DFT results

Si-site Cu at the commensurate tetragonal MoSi₂(110)/TiN(111) heterointerface, Ti-terminated on the TiN side, 1 solute per 0.71 nm², 4:9 surface unit cell match, twist angle 0.1°, TiN strain 0.9% and 0.6% / PBEsol (remark: not checked against measurements; an idealized interface, with no sites tried inside the TiN) / energy change on moving the solute from a substitutional site in bulk MoSi₂ to the most stable segregation site -0.31 eV
Mn substituting for Si at the coincidence interface of tetragonal MoSi2(110) with β-Si3N4(0001), one solute atom per 0.53 nm², matched at 3:1 surface cells, rotated by 29.9°, Si3N4 strained by 3.1% and 2.8% / RPBE (remark: not checked against measurements; an idealized interface, with no sites tried inside the Si3N4) / energy change on moving the solute from a substitutional site in bulk MoSi₂ to the most stable segregation site -1.19 eV
Sb substituting for Si at the coincidence interface of tetragonal MoSi₂(110) with O-terminated α-quartz SiO₂(0001), on the most open Si position, 1 solute per 1.59 nm², 9:7 surface-cell ratio, 19° in-plane rotation, SiO₂ under 4.4% and 4% strain / r2SCAN (remark: not checked against measurements; an idealized interface, with no sites tried inside the SiO2; the partner has distorted) / solute binding energy relative to a substitutional site in bulk MoSi₂, negative if bound -1.87 eV